Calculated properties

Q: What does PBEsol on HSE06 geometries give for the lanthanum–tantalum complex (LaHf–TaHf) in HfO₂ (space group Pca2₁) (charge +1, spin 1/2, about C1 symmetry, nucleus: La with 8 O at 2.29 to 2.91 Å, part of the defect, 2.31 Å from the atom with the most spin) (remark: a lower, rearranged state exists; the electron may be partly the host's own)?
A: The net unpaired spin inside the atomic Voronoi polyhedron is 0.035 electrons.

Task: estimate the r2SCAN on HSE06 geometries result for the magnesium–carbon complex (Mg_Si–Cᵢ) in 4H-CSi (space group P6₃mc) (4H polytype, charge -1, spin 1/2, on the quasi-cubic site of Si, about Cs symmetry, nucleus: Si with 4 C at 1.78 to 1.87 Å, 1.78 Å from the atom with the most spin, mean of 2 alike).
Answer: net unpaired spin inside the atomic Voronoi polyhedron 0.053 electrons